First-principles data

We ran HSE06 with spin–orbit coupling on electrons in the conduction band of ordered AgAlSe₁.₅S₀.₅ in C2 and found that its highest power factor over relaxation time (300 K) is 1.8 ×10¹⁰ W/(m K² s), its highest power factor over relaxation time (600 K) is 4.8 ×10¹⁰ W/(m K² s) and its highest power factor over relaxation time (900 K) is 8.6 ×10¹⁰ W/(m K² s).
When hole carriers in ordered CuIn₀.₅Al₀.₅SeS in P1 is calculated with HSE06 with spin–orbit coupling, the highest power factor over relaxation time (with a coefficient of at least 100 microvolt per K, 300 K) is 15 ×10¹⁰ W/(m K² s).
We ran r2SCAN with spin–orbit coupling on electrons in the conduction band of BaO₆SbTa in P-31c and found that its highest power factor over relaxation time (300 K) is 9.8 ×10¹⁰ W/(m K² s), its highest power factor over relaxation time (600 K) is 19 ×10¹⁰ W/(m K² s) and its highest power factor over relaxation time (900 K) is 26 ×10¹⁰ W/(m K² s).
When hole carriers in O₇STe₂ in Pmn2₁ is calculated with r2SCAN with spin–orbit coupling, the highest power factor over relaxation time (300 K) is 7.3 ×10¹⁰ W/(m K² s), the highest power factor over relaxation time (600 K) is 13 ×10¹⁰ W/(m K² s) and the highest power factor over relaxation time (900 K) is 15 ×10¹⁰ W/(m K² s).